Simulation summary

Crystal & Space group & Method & Shortest distance from O to its first shell of neighbours [Å] & Longest distance from O to its first shell of neighbours [Å] \\
\hline
monoclinic CuAuO & P21/m & HSE & 1.861 & 2.060 \\
monoclinic IrLa4O7 & C2/m & r²SCAN & 1.974 & 2.533 \\
C4H8N2O3 & P21 & HSE06+D3 & 1.245 & 1.262 \\